DFT results

Crystal & Symmetry & Method & Mean atomic volume [Å3/atom] \\
\hline
CoNiAgIr & Pmm2 & r²SCAN+rVV10 & 13 \\